{"compound": "LiBi2NbSe6", "space_group": "#12", "method": "hybrid DFT (HSE06)", "calculated band gap [eV]": 0.91}
{"compound": "Pb2Hg6Se4Te3S", "space_group": "Fmm2", "method": "DFT (r2SCAN)", "calculated band gap [eV]": 0.50}
{"compound": "CaGeSe2O8", "space_group": "#166", "method": "SCAN", "calculated band gap [eV]": 2.18}
{"compound": "Ag2CaSiS4", "space_group": "#31", "method": "hybrid DFT (HSE06)", "calculated band gap [eV]": 3.02}